Simulation summary

| Compound | Case | Functional | Remark | Principal ²⁹Si hyperfine value (smallest in size) [MHz] | Principal ²⁹Si hyperfine value (middle in size) [MHz] | Principal ²⁹Si hyperfine value (largest in size) [MHz] |
|---|---|---|---|---|---|---|
| 3C-silicon carbide | Mn replacing Si, 3C polytype, charge -2, spin 5/2, about Td symmetry, nucleus: Si with 4 C at 1.82 to 1.90 Å, 3.08 Å from the atom with the most spin, mean of 12 alike | HSE | the isotropic part lacks core polarization | -4.73 | -4.98 | -6.10 |